First-principles data

compound  space group  system  theory  remark  electron band mass [mₑ]
Ba3Ti2SnO9  P4/mmm  at 12 GPa  r2SCAN  -  0.67
Ba3HfTi2O9  Pmm2  -2.4% (100) biaxial strain  r2SCAN  -  1.33
Pb2ZnSTe2  P3m1  -  PBEsol  doubtful  0.21
InGa2AlO6  R3  (0001) biaxial strain, ε∥ = -4.5%, ε⊥ = 0  LDA  -  0.29